Calculated properties

Crystal; Symmetry; Method; Result
Zn₂As₂O₇; C2/c, monoclinic; r²SCAN; "hole mass along the b-axis 1.1 mₑ; effective mass of holes at an angle of 4° to [101̄] 1.7 mₑ; hole effective mass at 28 degrees from the direction perpendicular to the ab plane 20 mₑ"
HfNi₂Al₅; I4/mmm, tetragonal; r²SCAN; "electric field gradient Vzz at Hf -4.59 ×10²¹ V/m²; (Vxx − Vyy)/Vzz at the Hf site 0.00; unsigned quadrupole coupling constant (QCC) of Hf 374 MHz; highest Hf NQR frequency 80.2 MHz; electric field gradient Vzz at Ni -0.89 ×10²¹ V/m²; (Vxx − Vyy)/Vzz at the Ni site 0.00"